{"compound": "F-43m InSb host with thallium incorporated at 3.12% of the indium lattice positions (4.5×10²⁰ cm⁻³)", "system": "ordered array of neutral impurities with -43m local symmetry, at the pure host's r2SCAN+rVV10 lattice parameters", "method": "r²SCAN", "remark": "not checked against measurements", "mean radius R1 of the first coordination shell of Tl [Å]": 2.862, "Tl off-centering distance [Å]": 0.00, "mean NN distance dNN of the replaced atom (undoped host) [Å]": 2.824}
{"compound": "F-43m GaAs host with thallium incorporated at 3.12% of the gallium lattice positions (6.9×10²⁰ cm⁻³)", "system": "ordered doping, neutral -43m-symmetry centers, lattice parameters constrained to those of the undoped r2SCAN crystal", "method": "r²SCAN", "remark": "not checked against measurements", "mean radius R1 of the first coordination shell of Tl [Å]": 2.626, "Tl off-centering distance [Å]": 0.00, "mean NN distance dNN of the replaced atom (undoped host) [Å]": 2.454}